PBEsol on HSE06 geometries predicts that iron in an interstitial position in GaAs (charge +1, spin 3/2, about C3v symmetry, nucleus: As with 4 Ga at 2.47 to 2.53 Å and 1 Fe at 2.78 Å, 2.78 Å from the atom with the most spin, mean of 3 alike) (remark: the isotropic part lacks core polarization; in a test radical the isotropic part was over 25% off the all-electron value) has an isotropic part of the ⁷⁵As hyperfine interaction of 31.9 MHz and a ⁷⁵As dipolar hyperfine coupling A$_{dip}$ (A∥ = A$_{iso}$ + 2A_dip) of 2.25 MHz.
PBEsol on HSE06 geometries gives the arsenic–cadmium complex (As$_{N}$–Cd$_{Ga}$) in GaN (charge 0, spin 1/2, about Cs symmetry, nucleus: As with 3 Ga at 2.27 to 2.28 Å and 1 Cd at 2.47 Å, part of the defect and with the most spin) (remark: the isotropic part lacks core polarization; in a test radical the isotropic part was over 25% off the all-electron value) an isotropic part of the ⁷⁵As hyperfine interaction of 39.8 MHz and a ⁷⁵As dipolar hyperfine coupling A$_{dip}$ (A∥ = A$_{iso}$ + 2A_dip) of 163 MHz.